Task: estimate the r2SCAN+rVV10 result for the •Si≡O3 defect near the interface of SiO₂ on Si-strained Si₀.₇₅Ge₀.₂₅(110) (4.3 Å into the amorphous SiO2 from interface 2, total charge 0, reaction: Si-H + HCl → Si-Cl + H2) (remark: one path at one site in one model; the reactants have a lower arrangement; not checked against measurements).
Answer: IS energy vs. isolated neutral passivated site + HCl(g) 0.68 eV

Q: What does r2SCAN give for an As dangling bond with one As, one Ga and one In back-bond near the Al₂O₃/As-terminated In₀.₅Ga₀.₅As(001) interface (1.4 Å into the In0.5Ga0.5As from interface 2, the lower As-terminated (001) face of In0.5Ga0.5As against Al2O3, total charge 0, reaction: among the atoms of As-H + HCl, a step that breaks As-H, As-H and Ga-As and forms As-As and H-H) (remark: one path at one site in one model; not checked against measurements)?
A: The IS energy vs. isolated neutral passivated site + HCl(g) is -0.79 eV and the final-state energy relative to the isolated neutral passivated site and gas-phase HCl is 0.21 eV.

Task: estimate the r2SCAN result for a Si dangling bond (backed by two O and one Si) near the interface of SiO2 on Si(110) (1.4 Å into the amorphous SiO2 from interface 1, total charge 0, reaction: Si-H + HCl → Si-Cl + H2) (remark: one path at one site in one model; not checked against measurements).
Answer: IS energy vs. isolated neutral passivated site + HCl(g) 0.31 eV, saddle-point energy measured from the neutral passivated site and a gas-phase HCl molecule at infinite separation 1.58 eV and ΔE_rxn (separated reactants → separated products) -0.45 eV